{"formula": "NbY gate electrode on a-Al2O3", "xc": "r2SCAN meta-GGA", "remark": "a learned potential made the glass; this method failed a lab check: effective work function on HfO₂", "Φ_m,eff [eV]": 3.343}
{"formula": "crystalline MoRu gate electrode on a-HfSiO4, with 4.5 interfacial O atoms per nm²", "xc": "r2SCAN meta-GGA", "remark": "a learned potential made the glass; this method failed its lab check", "Φ_m,eff [eV]": 4.862}